LAK predicts that Al₄CuCo₂Ni (space group R3̄m) (remark: doubtful: it includes the strain energy of another functional's geometry) has an E_form of -0.36 eV/atom. PBEsol gives GaAlAg₅Ca (space group Cmcm) an E_form of -0.14 eV/atom. MS2 gives LiAlS2 (space group I-42d) (remark: doubtful: it includes the strain energy of another functional's geometry) an E_form of -1.43 eV/atom. WC predicts that CoSc₂As (space group Amm2) (remark: doubtful: it includes the strain energy of another functional's geometry) has an E_form of -0.83 eV/atom. r2SCAN gives Al₄CuAg₂Pt (space group P3m1) an E_form of -0.33 eV/atom. r2SCAN+rVV10 predicts that Mo₂WTe₆ (space group C2/m) has an E_form of -0.12 eV/atom. PBEsol predicts that RhPbS (space group P21/c) has an E_form of -0.43 eV/atom. MACE-MPA-0 (machine-learned potential) gives Mo₂NbTiN₄ (space group P3̄m1) an E_form of -0.82 eV/atom.